Simulation summary

We ran r2SCAN on Pd5PbAs in P4/mmm and found that its calculated energy band gap is 0.00 eV.

When Os3Ge3As4 in Im-3m is calculated with r²SCAN+rVV10, the calculated energy band gap is 0.00 eV.

When Ni4Cu20Be22PbSn in Amm2 is calculated with r2SCAN, the calculated energy band gap is 0.00 eV.

We ran G0W0 with spin-orbit coupling on Pt2BP7F24 in R3m and found that its calculated energy band gap is 5.98 eV.

We ran HSE06 on MgAu2SnO4 in Pnnm and found that its calculated energy band gap is 1.40 eV.

When Li10Mg3Zn7N10 in C222 is calculated with HSE06, the calculated energy band gap is 2.45 eV.

We ran HSE06 on NdAlO3 in R-3c (remark: 4f levels left out) and found that its calculated energy band gap is 5.75 eV.

We ran r2SCAN on Mg3Al14O24 in P-3m1 and found that its calculated energy band gap is 5.62 eV.

We ran PBEsol on Re5B6 in P6_3/mmc and found that its calculated energy band gap is 0.00 eV.

When In2Ga4Si3O15 in P2_1/m is calculated with HSEsol, the calculated energy band gap is 4.85 eV.

We ran HSE06 on BaBeSiO2F4 in P-1 and found that its calculated energy band gap is 7.58 eV.

When Cu2PtSiSe4 in I-42m is calculated with HSE06, the calculated energy band gap is 0.00 eV.

We ran an optimally tuned hybrid with spin-orbit coupling on InAl3S4 in P6_3/mmc and found that its calculated energy band gap is 2.71 eV.

When Ca11Al14O32 in C2 is calculated with HSE06, the calculated energy band gap is 4.90 eV.

When KBa4AuS4 in I4/mmm is calculated with HSE06, the calculated energy band gap is 3.04 eV.

When CsHf4Ti2Si10Te2 in Pmm2 is calculated with r²SCAN+rVV10, the calculated energy band gap is 0.00 eV.